Crystal; Space group; Theory; Result
hexagonal GdNiIn; P-62m, #189; r2SCAN meta-GGA; cell volume per atom 20 Å³/atom
cubic Li2RhIn; F-43m, #216; r2SCAN meta-GGA; cell volume per atom 15 Å³/atom
tetragonal CsRhSb; P4/nmm, #129; DFT (PBE); formation energy -0.4 eV/atom
YAg2Si2; I4/mmm; r2SCAN meta-GGA; formation energy -0.4 eV/atom